Computed values

| compound | symmetry | system | functional | result |
|---|---|---|---|---|
| In4Te2SeS | Pm, No. 6 | - | MACE-MPA-0+D3(BJ) (machine-learned potential) | formation energy per atom -0.4 eV atom⁻¹ |
| fcc Pd(111) surface | - | 15.7 Å thick layer | RPBE | density of states within about 0.2 eV of the Fermi energy 2.137 states/eV per atom |
| GeSi2C2Sn | P3m1 | (11-20) surface, 7.1 Å film | PBE | IP 4.3 eV |
| AuCdSn2 | P-3m1 | In substituting for Cd, 1 in 9 | MACE-MPA-0 (machine-learned potential) | substitution energy E_sub 0.1 eV |
| CaZn3Se4 | Amm2 | (010) surface, 5.1 Å film | PBE | average nearest-neighbor distance 2.447 Å; distance between the top and bottom atomic planes of the slab 4.154 Å; shortest interatomic distance 2.378 Å |
| InGaNAs | R3m | - | PBEsol | V/N 19 A^3/atom |
| BaCaF4 | R-3m | (11-20) surface, 8.3 Å film | PBEsol | IP 6.5 eV |
| LaNiZn | P-62m | (10-10) surface, 6.2 Å film | MACE-MPA-0 (machine-learned potential) | surface energy σ 1.0 J/m^2 |
| CoNi3Si8 | C2/m, No. 12 | platinum dopant on a nickel site (site 2 of 2), 1 out of 9 | LDA | substitution energy E_sub 0.1 eV |
| VCoNiSi3 | R3m, No. 160 | ruthenium dopant on a cobalt site, 25% Ru doping | mBJ | computed ε(lowest unoccupied) − ε(highest occupied) 0.000 eV |
| fluorite-type LuH2 | Fm-3m | - | PBE+D3 | density of states within about 0.2 eV of the Fermi energy 0.194 states/eV per atom; average Fermi velocity 7.208 10⁵ m/s |
| Al3PAs2 | Cc | (010) surface, 6.0 Å film | SCAN | electron affinity 5.2 eV |